AlTi₂N (P6₃/mmc), point defect Sn_Ti
functional: r2SCAN
Sn Bader charge: -1.14 e
magnetic moment on the Sn atom: 0 μ_B
defect relaxation volume: 8.2 Å³
d_min(Sn-Al): 2.63 angstrom
d_min(Sn-N): 2.76 angstrom
d_min(Sn-Ti): 3.06 angstrom